Compound & Symmetry & Method & Result \\
\hline
NbB$_3$ & P6/mmm, No. 191 & r2SCAN meta-GGA & ρ$_{calc}$ 5.29 g/cm³; cohesive energy E$_c$ 6.71 eV/atom; density of states at the Fermi level 0.21 per eV per atom \\
LiCoSi$_2$O$_6$ & P1, No. 1 & r²SCAN+U & volume 10.0 Å3/atom \\